Simulation summary

- Nb7Se2 (I4/mmm): r2SCAN+D4 density 7.93 g/cm³, energy above competing phases 4 meV/atom, states at Fermi level 0.72 per eV per atom
- LaPt (Cmcm): GGA-PBEsol resistivity at 300 K of a square wire 8 nm wide 20.2 μΩ cm